compound  space group  theory  Debye temperature from elastic constants [K]
BiHgLiF6  P3  PBEsol  266.9
Ta4CN  C2/m  PBEsol  424.1
Hf2MoRu  P4/mmm  r2SCAN  290.6
W10MoNb  P-1  PBEsol  383.3
CuIrZr  Cmcm  HSE06  298.3
Ga2AgZr  P4/mmm  PBEsol  341.1
AlGa4As2Sb3  Imm2  PET-OMat-S (machine-learned potential)  276.0
KHI2  P63/mmc  PBEsol  66.14
MgSbS2I  C2/m  PET-OMat-S (machine-learned potential)  232.6
SnHfO4  P2/c  PBEsol  358.8
Hf2Pd  I4/mmm  r2SCAN  260.0
NiSiGe  Pmn21  PBEsol  440.7
AlGaScN3  P3m1  PBEsol  811.5
Gd6TeO12  R-3  HSE06  412.0
Mg2CaPAs  P3m1  HSE06  445.6
Al2Te3  Imm2  PBEsol  198.7